DFT results

We ran DFT (r2SCAN) on ZnCo2Te4 (space group Fd-3m) (at 300 K) and found that its phonon frequency below which 50% of the heat is carried is 41 1/cm and its phonon frequency below which 90% of the heat is carried is 97 1/cm. We ran r²SCAN+U on MgFeSiO4 (space group Pnma) (at 300 K) and found that its phonon frequency below which 50% of the heat is carried is 76 1/cm and its phonon frequency below which 90% of the heat is carried is 210 1/cm. When TaRu7 (space group P-6m2) (at 300 K) is calculated with DFT (r2SCAN), the phonon frequency below which 50% of the heat is carried is 118 1/cm and the phonon frequency below which 90% of the heat is carried is 189 1/cm. We ran r²SCAN+U on AgCoIrF6 (space group P-31c, No. 163) (at 300 K) and found that its phonon frequency below which 50% of the heat is carried is 40 1/cm and its phonon frequency below which 90% of the heat is carried is 136 1/cm. When InAsSe (space group Pnma, No. 62) (at 300 K) is calculated with r²SCAN+rVV10, the phonon frequency below which 50% of the heat is carried is 33 1/cm and the phonon frequency below which 90% of the heat is carried is 88 1/cm. When La3UO6Cl3 (space group P63/m) (at 300 K) is calculated with DFT (r2SCAN), the phonon frequency below which 50% of the heat is carried is 45 1/cm and the phonon frequency below which 90% of the heat is carried is 374 1/cm. We ran DFT (r2SCAN) on Ba3Zn5In2O11 (space group F-43m, No. 216) (at 600 K) and found that its phonon frequency below which 50% of the heat is carried is 43 1/cm and its phonon frequency below which 90% of the heat is carried is 91 1/cm. When FePSe (space group P21/c, No. 14) (at 300 K) is calculated with DFT (r2SCAN), the phonon frequency below which 50% of the heat is carried is 107 1/cm and the phonon frequency below which 90% of the heat is carried is 246 1/cm. When Ca3P2 (space group Ia-3) (at 300 K) is calculated with r²SCAN+rVV10, the phonon frequency below which 50% of the heat is carried is 47 1/cm and the phonon frequency below which 90% of the heat is carried is 133 1/cm. When Ca2ZrSnO6 (space group R3, No. 146) (at 600 K) is calculated with DFT (r2SCAN), the phonon frequency below which 50% of the heat is carried is 77 1/cm and the phonon frequency below which 90% of the heat is carried is 229 1/cm. We ran DFT (r2SCAN) on defect chalcopyrite zinc aluminum selenide (at 300 K) and found that its phonon frequency below which 50% of the heat is carried is 44 1/cm and its phonon frequency below which 90% of the heat is carried is 79 1/cm. We ran DFT (r2SCAN) on magnesium germanium nitride (space group Cm, No. 8) (at 300 K) and found that its phonon frequency below which 50% of the heat is carried is 103 1/cm and its phonon frequency below which 90% of the heat is carried is 234 1/cm.